an unsupported (100) nanosheet comprising 6 cationic layers of orthorhombic Pca21-Hf₀.₅Zr₀.₅O₂ (P along c, Hf/Zr alternating planes, 1×2, bare, 1×Ba_Hf and 1×V_O per 51 Å² cell, dopants in the top cation layer at the undoped film's lower-vacuum-level face) was studied in one-shot HSE06 on r2SCAN+rVV10 orbitals and geometries (remark: not checked against measurements), where its doping energy per Ba atom, rock-salt BaO source and m-HfO₂ sink equals -1.191 eV per Ba.